Calculated properties

[DFT (r2SCAN)] LiPtBa₄ [#12]: Li-site bond length averaged over the 6 nearest neighbours = 3.623 Å
[DFT (r2SCAN)] Li2CdPbO4 [P2/m]: Li-site bond length averaged over the 6 nearest neighbours = 2.269 Å